According to r2SCAN+rVV10, Nb (110) bonded to HfO2 (−111) (baddeleyite structure) (remark: this method failed a lab check: a work of adhesion's change between two substrates) has a work of separation of 1.92 J/m², a work of adhesion (at most twice the metal's surface energy) of 1.92 J/m² and a contact angle of 103 degrees.